First-principles data

HSE06 run on Ta2VO6 (space group P42/mnm), Te substituting for Ta, 25% Te (remark: not the ground state; doubtful) finished: computed widest DOS gap near the Fermi level EF = 1.250 eV